LDA gives Rb3RhH6 in Fm-3m an enthalpy of formation of -0.5 eV atom⁻¹.
RPA@PBEsol predicts that CrRh in Pm-3m (remark: doubtful: it includes the strain energy of another functional's geometry) has an enthalpy of formation of 0.0 eV atom⁻¹.
OFR2 gives In2GaP2As in I4mm an enthalpy of formation of 0.0 eV atom⁻¹.
LDA gives BaCaNH in P63mc (remark: doubtful: it includes the strain energy of another functional's geometry) an enthalpy of formation of -0.9 eV atom⁻¹.